DFT results

| crystal | system | functional | remark | electron affinity [eV] |
|---|---|---|---|---|
| tin selenide | ultrathin sheet, at the lattice parameters of GeSe | DFT-PBEsol | - | 3.23 |
| ordered MoSe0.5S1.5 | ultrathin sheet, +1.6% uniaxial strain along the shortest lattice vector | DFT-PBE | - | 4.00 |
| Bi5SbTe9 | ultrathin sheet, ε_biax = +1% in plane | DFT (LDA) | - | 4.82 |
| ordered W0.5Mo0.5Te2 | ultrathin sheet, ε_biax = +0.8% in plane | PW91 | doubtful: the k-points may have missed a band edge, or a crossing of bands | 3.90 |
| gallium telluride | ultrathin sheet, ε_biax = -1% in plane | PBE0@PBE | - | 2.80 |
| Bi3SbTe6 | sheet | hybrid DFT (HSE06) | - | 4.28 |
| ordered Sb2S1.5Te1.5 | ultrathin sheet, ε_biax = +0.5% in plane | LAK | doubtful | 4.95 |
| Bi2Sb4Se6Te3 | sheet, +1.2% biaxial strain in its plane | HSE06@PBE | - | 4.77 |
| CIPSe | ultrathin sheet, -1% uniaxial strain along the shortest lattice vector | DFT (r2SCAN) | - | 4.22 |
| V2MoO8 | ultrathin sheet | DFT (r2SCAN) | doubtful | 7.15 |
| indium monotelluride | ultrathin sheet | DFT-PBE | - | 4.02 |
| SnSSe | ultrathin sheet, ε_biax = +2.4% in plane | DFT-PBEsol | doubtful | 5.22 |
| antimony selenide | ultrathin sheet | DFT-PBE | - | 4.96 |
| Sb2SeTe2 | ultrathin sheet, uniaxial Δa/a_0 = +1.5% at fixed transverse dimensions, with a the shortest lattice vector | WC | doubtful | 4.19 |
| ZrSn3S8 | ultrathin sheet, ε_biax = +1.2% in plane | DFT-PBEsol | - | 5.96 |
| molybdenum disulfide | ultrathin sheet | HSEsol | - | 4.19 |